Computed values

According to r²SCAN, tetragonal Ru2Al3 in I4/mmm, No. 139 (Os2Al3-type, (010)[100] shear, other stress components relaxed) (remark: past the first instability in r2SCAN) has a shear-induced dilatation at 35% shear strain of 8.7 %.
At the r²SCAN level, an O vacancy with added N near the interface of amorphous Al2O3 on amorphous InGaZnO4 (6.6 Å into the amorphous InGaZnO4 from interface 2) (remark: one site in one model; a lower structure may be missing; includes a wider rearrangement of the stack; an unsure charge correction; its depth differs with its charge; not checked against measurements) shows a N binding energy at fixed charge state q = +2 (free-atom reference, positive = bound) of 1.92 eV.
At the B3LYP-D4/C-PCM level, the first transition state in the aqueous cleavage of the Si-H bond of Si(SiH3)(SnH3)(OH)-H (a cluster model of SiGeSn) by HF2⁻ (3 further explicit waters, etchant at 1 mol/L, associative path; at this point: Si-F forms) shows an interatomic distance r(Si-H) for the bond to the departing group of 1.487 Å, an imaginary frequency magnitude of 122 cm⁻¹, a r(Si–F, forming) of 2.147 Å and an angle θ between the incipient bond and the bond to the leaving group (LG) of 80 °.
According to r²SCAN, cubic PtAl2 in Fm-3m, No. 225 (fluorite-type structure, at 4 GPa hydrostatic pressure, shear on (001) along [110] with other stresses relaxed, stress and strain relative to the pressurized state) has a minimum eigenvalue of the acoustic tensor at 7% shear strain of 18.5 GPa.
At the LC-ωPBE-D3(BJ)/SMD//B3LYP-D4 level, the aqueous cleavage of the Mo-O bond of MoO2(OH)-OMoO2OH (a cluster model of MoO3) by water (3 further explicit waters, in pure water, hydrolysis) (remark: this method missed its lab check; includes the metal's uptake of water; the metal may hold too few waters; forms with a further bridge, which can be much lower, were left out) shows a free energy of the pre-reaction complex with respect to the isolated reactants at 25 °C of -9.5 kJ/mol and a Gibbs energy ΔG of the post-reactive complex relative to the reactants at infinite separation (25 °C) of 17.3 kJ/mol.
At the GGA-PBEsol level, interstitial C atom in a symmetric Ru(0001)/amorphous Al2O3/Ru(0001) structure (at interface 1, 1.1 Å away from the last atomic plane of the electrode, 10.5×10¹³ cm⁻²) (remark: one site in one model; not checked against measurements) shows a formation energy at the electrode's Fermi level (against graphite) of 0.27 eV.
At the optB86b-vdW level, bilayer α-In2Se3-type Al2Se3 with neither fourfold side at the interface, sliding from AbBcA BaCcB to AbBcA CbAaC stacking (registry given bottom first, anions in caps) (remark: not checked against measurements) shows a lattice parameter fixed to that of the isolated monolayer of 3.761 Å, a change in the vacuum-to-vacuum electric potential difference, top minus bottom of -48.7 mV, an out-of-plane 2D switchable polarisation (magnitude of ΔPz/2) of 0.216 pC/m, a monolayer C11^2D of 99.7 N/m and a monolayer C12^2D of 30.5 N/m.
According to LAK on r²SCAN geometries, a Ga atom (bonded to 5 O at 1.88 to 2.07 Å) in non-crystalline Ga-Zn oxide of metal composition Ga:Zn = 5:1 (defect-free quenched configuration #7) (remark: such values missed their lab check; a learned potential made the glass; the sign means little, as η is near 1) has a ⁷¹Ga quadrupole coupling C_Q (eQV_zz/h) of -22.6 MHz.
According to r²SCAN+rVV10//rev-vdW-DF2, breakdown of Rh(C2H4)2 already adsorbed on rhodium (100) into Rh(C2H4)* and C2H4* (remark: this method puts whole depositions too far uphill) has an energy change of the surface reaction, each species adsorbed on its own of 0.04 eV.
According to RPBE//rev-vdW-DF2, SiH4 adsorbed on Si-terminated CoSi2(111) carrying 4.0 preadsorbed C5H5 per nm² (1.49 nm² surface supercell) (remark: the same calculation in rev-vdW-DF2 missed its lab check on clean surfaces; the layer has a lower arrangement that the search missed; the clean surface's cell may differ in width) has an E_ads − E_ads(clean surface), positive if weaker of 0.07 eV.
According to harmonic transition-state theory on RPBE//rev-vdW-DF2, the reaction SiH3Cl* → SiH3* + Cl* on Si-terminated PtSi(011) (axes b < a < c) precovered with 3.8 CH3 per nm² (1.58 nm² surface supercell) has a log10 of the backward rate constant in site⁻¹ s⁻¹ at 300 °C and unit coverages of -6.4 and a log10 of the reactive uptake coefficient at 300 °C, excluding site blocking by the layer of -12.7.
At the r²SCAN level, Ga vacancy near the pseudomorphic In0.5Ga0.5As/InP(001) interface (2.3 Å into the In0.5Ga0.5As from interface 1, at a site bonded to 4 As, Fermi level at the VBM of In0.5Ga0.5As, against α-Ga) (remark: one site in one model; the defect moves or rebonds away from this site; not checked against measurements) shows a defect formation energy in charge state +3 of 3.67 eV.
At the ωB97M-V//r²SCAN+rVV10 level, the reaction O-GaEt2* + H2O → O-GaEt(OH)* + C2H6 (co-reactant's ligand exchange; following O-H* + GaEt3 → O-GaEt2* + C2H6; the grafted Ga is bonded to one O and one OH of the surface) on hydroxylated bixbyite In2O3(111), OH_br density = 3.4 nm⁻² (br = bridging) (surface cell area 1.78 nm²) (remark: not checked against measurements) shows an E_ads before reaction (negative = bound) of -1.09 eV, an energy of the separated products relative to the separated reactants of -0.77 eV, a reaction energy at the most stable site found, from separated reactants to separated products of -1.11 eV, a reaction energy from separated reactants to adsorbed products, before desorption of -1.10 eV and a desorption energy of the gas-phase product of 0.33 eV.
According to r²SCAN+rVV10, the reaction Sb(CH3)3(g) → Sb(CH3)2* + CH3* (dissociative adsorption; Sb(CH3)2 goes to the Ge adatom and CH3 to the Ge rest atom) at an adatom and the nearest rest atom (bare Ge and bare Ge) on clean Ge(111)-2×2 with adatoms (1.66 nm² cell) (remark: this method missed its lab check on barriers; a higher saddle may lie on the way; a spin crossing wasn't calculated; its electronic state is in doubt) has an activation energy with respect to the adsorbed reactant of 1.34 eV, an apparent barrier referenced to separated reactants of 0.52 eV, an energy barrier of the reverse step of 2.15 eV and an Ea,overall (largest energy increase from any state to a later one) of 1.34 eV.
At the r²SCAN-D4/SMD//B3LYP-D4 with no outer waters level, the aqueous conversion of [VF3(OH)(H2O)2]⁻ (distorted octahedral, triplet) to [VF3(OH)(H2O)]⁻ (trigonal bipyramidal, triplet) (any H2O consumed or released counted as liquid water) (remark: not checked against measurements) shows a Gibbs energy change under standard-state conditions at 25 °C of -5.6 kJ/mol.
At the DD-RSH-CAM level, substitutional W on the Pb site in galena (PbS) in Fm-3m, No. 225 (remark: spin-orbit coupling matters here, and is left out; a less sure level; less sure for a partly filled d or f shell; a charge may not be stable; this method missed its lab check) shows a (+3/+4) level relative to the valence band maximum of 0.13 eV, a (+3/+4) level's depth below the conduction band minimum of 0.45 eV, a (+2/+3) level relative to the valence band maximum of 0.21 eV, a (+2/+3) level's depth below the conduction band minimum of 0.38 eV, a (+1/+2) level relative to the valence band maximum of 0.36 eV and a (+1/+2) level's depth below the conduction band minimum of 0.23 eV.
At the r²SCAN+rVV10 level, the reaction Ta-O + HBr → Ta-Br + H-O of one molecule with one Ta-O bond in non-crystalline Ta2O5 (at one 1.9 Å bond picked for a low transition state and for a low product, with the attacked Ta bonded to 5 O, and the leaving O to 2 Ta at an angle of 147° to the bond, in the product) (remark: a learned potential made the glass; other bonds change too; the attacked bond doesn't fully break) shows a Bader atomic charge Q of the attacked tantalum centre of 2.91 e, an atoms-in-molecules (AIM) net charge of the leaving oxygen of -1.31 e, a Bader charge of the molecule-derived Br of -0.57 e and a QTAIM charge of the transferred H atom of 0.66 e.
At the r²SCAN level, hexagonal Ru in P63/mmc, No. 194 (under [2-1-13] uniaxial tensile stress) (remark: past the first instability in r2SCAN) shows a relative change in volume ΔV/V0 under 7.5% tensile strain of 3.7 %, a relative change in volume ΔV/V0 under 8.8% tensile strain of 4.2 %, a relative change in volume ΔV/V0 under 10% tensile strain of 4.6 %, a relative change in volume ΔV/V0 under 11.1% tensile strain of 4.9 %, a relative change in volume ΔV/V0 under 12.5% tensile strain of 5.2 % and a relative change in volume ΔV/V0 under 15% tensile strain of 5.1 %.
At the PBEsol on HSE06 geometries level, substitutional Ga on the Si site in zinc-blende SiC (3C structure, defect charge 0, electron spin 1/2, nearly C3v-symmetric) shows a total spin population on the C atoms of 0.89 electrons, a total spin population on the Ga atoms of 0.03 electrons and a total spin population on the Si atoms of 0.09 electrons.
At the r²SCAN+rVV10 level, a (10-10)-cut slab of B4 (wurtzite, P63mc) GaN with 6 cationic layers and vacuum on both sides (bare 2×1 supercell of 33 Å² with 1 Y substituting for Ga, dopants in the surface cation layer) (remark: not checked against measurements) shows a mean bond-vector displacement upon doping in cation plane 1 from the face nearest the dopants of 0.23 Å, a mean bond-vector displacement upon doping in cation plane 2 from the face nearest the dopants of 0.02 Å, a mean bond-vector displacement upon doping in cation plane 3 from the face nearest the dopants of 0.01 Å, a mean bond-vector displacement upon doping in cation plane 4 from the face nearest the dopants of 0.00 Å, a mean bond-vector displacement upon doping in cation plane 5 from the face nearest the dopants of 0.00 Å and a mean bond-vector displacement upon doping in cation plane 6 from the face nearest the dopants of 0.00 Å.
According to PBEsol (partly with r²SCAN force constants) + T-matrix and Boltzmann transport, interstitial Ti in 2H-AlN (1 × 10^20 defects per cm^3, each with charge +2 and 2 unpaired electrons, no scattering by free carriers, mean over crystal directions) (remark: the same calculation in r2SCAN missed its lab check on dopants that give free carriers; the defect's scattering is probably a little low; leaves out scattering by the defect's spin or reorientation) has a reduction in lattice thermal conductivity at room temperature of 57 % and a Δ(1/κ) at room temperature of 4.3 m K/kW.
At the r²SCAN level, substitutional P on the Al site in cubic InAl3As4 in P-43m, No. 215 (ordered alloy) shows a net atomic charge of P from Bader analysis, defect charge state +2 of -0.09 e, a net atomic charge of P from Bader analysis, defect charge state +1 of 0.01 e, a net atomic charge of P from Bader analysis, defect charge state 0 of 0.09 e, a net atomic charge of P from Bader analysis, defect charge state -1 of -0.21 e and a net atomic charge of P from Bader analysis, defect charge state -2 of -0.33 e.
At the r²SCAN on r²SCAN+rVV10 geometries level, the reaction Si-Si + NH3 → Si-NH2 + H-Si of one molecule with one Si-Si bond in amorphous Si40O70 cell representing SiOₓ at x = 1.75 (one scissile bond of 2.37 Å chosen for a low-energy transition state, 2 O and 2 Si around the attacked Si, 3 O and 1 Si around the leaving Si at 103°, 112° and 117° to the scissile bond) (remark: barely checked against measurements; the glass is a bond-switching model; other bonds change too; probably about 0.2 eV too low, to judge by coupled cluster on molecules) shows a ΔE‡ (relative to the separated gas molecule and glass) of 2.32 eV and a reaction barrier measured from the molecule's most stable state beside the bond of 2.53 eV.
At the r²SCAN level, a self-supporting film (orientation (111), thickness 0.38 nm) of cubic TaN in Fm-3m, No. 225 (3 atomic layers thick, Ta-terminated top and bottom, current in the [1-21] direction at 300 K) (remark: not checked against measurements) shows a width-normalised Sharvin conductance GSh/W of 5.70 G₀/nm, a conductance per unit cross-section in the ballistic limit of 1.16 ×10¹⁵ S/m², a (G_bal/A)/(G_bal/A)_bulk of 0.701 and a CRTA conductivity divided by the bulk value at identical τ of 0.446.
According to HSE, a Si vacancy with N in place of C beside it near the interface of nitrided SiO2 on the polar faces of 4H-SiC (3.2 Å into the 4H-SiC from interface 1 (4H-SiC Si face (0001), SiO2 nitrided)) (remark: one site in one model; the defect moves or rebonds away from this site; its rebonding leaves an atom further out short of a bond) has a net spin moment, q = +3 of 0.00 μB.
At the PBEsol on r²SCAN geometries level, the recoil ejection of ZrCl3 from the surface of initially bare monoclinic ZrO2(-111), then modified (O replaced by 2 Cl: 5.3 per nm²) (kick along the outward normal to the group ZrCl3 as a whole, which has 3 Zr-Cl bonds to the surface and whose Zr lies 1.59 Å below the highest atom, 1.33 nm² cell at 0 K) (remark: not checked against measurements) shows an energy required to fully detach neutral ZrCl3 without re-optimisation of either fragment of 5.94 eV.
At the HSE06 ΔSCF on r²SCAN geometries level, a pair made of substitutional In on the Ga site and interstitial H in wurtzite GaN (charge +1, atom: Ga with 4 N at 1.91 to 2.04 Å, 2.1 Å from the defect) (remark: such values missed their lab check, which had only other elements) shows a Ga 2p core-level binding energy shift from the defect-free crystal of 0.77 eV.
At the LAK on r²SCAN geometries level, an O atom (bonded to 2 In and 1 Ga; 2.75 Å from the defect) at an O vacancy (charge +2; the missing O was bonded to 1 In and 2 Ga; nearest metals Ga at 1.7 Å, In at 2.4 Å, Ga at 2.9 Å, Ga at 3.0 Å and In at 3.4 Å) in amorphous multicomponent oxide with In, Ga and Zn cations in a mole ratio of 3:2:1 (remark: such values missed their lab check; a learned potential made the glass; includes a lasting rearrangement of the glass; the sign means little, as η is near 1) shows a C_Q (e²qQ/h) of ¹⁷O of -2.94 MHz.
According to r²SCAN-D4/SMD//B3LYP-D4, the aqueous cleavage of the Si-N bond of Si(OSiH3)2(NH2)-NHSiH3 (a cluster model of silicon oxynitride) by OH⁻ with N(CH3)4⁺ (3 further explicit waters, etchant at 1 mol/L, its parts already together, associative path) (remark: this method missed its lab check; the change with temperature is unreliable; probably overstates the barrier, as another protonated group would leave first; ωB97M-V's Si-N barriers are far below those from measured etch rates) has a log₁₀(k_TST/s⁻¹) per bond (80 °C, [preassociated etchant] = 1 M) of 4.5.
At the LAK on r²SCAN geometries level, anatase TiO2 (I41/amd) doped with F on 1.56% of the O sites (9.1×10²⁰ cm⁻³) (without spin-orbit coupling, periodic arrangement of neutral dopant atoms, undoped bulk r2SCAN cell dimensions) (remark: not checked against measurements) shows a free-electron-to-donor ratio n/ND of 1.
At the LAK on r²SCAN geometries level, an O atom (bonded to 3 Ga; 2.96 Å from the defect) at an O vacancy (charge +2; the missing O was bonded to 3 Ga; nearest metals Ga at 1.4 Å, Ga at 2.0 Å, Ga at 2.3 Å, Ga at 2.7 Å and Ga at 3.3 Å) in amorphous Ga2O3 (a-Ga2O3) (remark: such values missed their lab check; a learned potential made the glass) shows a C_Q (e²qQ/h) of ¹⁷O of 4.61 MHz.
At the GGA-PBEsol level, rhombohedral ZnInGaO4 in R3m, No. 160 (assuming an ordered atomic arrangement) shows an on-site spring constant k_min of gallium in the most compliant direction of 16.3 eV/Å², a middle eigenvalue of the on-site force-constant matrix of Ga of 19.0 eV/Å² and an on-site force constant of Ga along the stiffest direction of 19.0 eV/Å².